Calculations on tetragonal VIr with optB88-vdW yield a density of states within about 0.2 eV of the Fermi level of 1.131 states/eV per atom and a mean Fermi velocity of 4.404 10⁵ m/s.
With LDA, we obtain for tetragonal TaCu₂Al (P4/mmm) (remark: doubtful) a density of states within about 0.2 eV of the Fermi level of 0.489 states/eV per atom and a mean Fermi velocity of 5.865 10⁵ m/s.